Computed values

[r2SCAN+U] monoclinic ZnVF6 (C2/m): mean Bader charge (Zn) = 1.59 e, mean Bader charge (V) = 2.47 e, mean Bader charge (F) = -0.68 e
[DFT-r2SCAN] rhombohedral Sc2VCo3 (R-3m): mean Bader charge (Sc) = 1.47 e, mean Bader charge (V) = 0.44 e, mean Bader charge (Co) = -1.13 e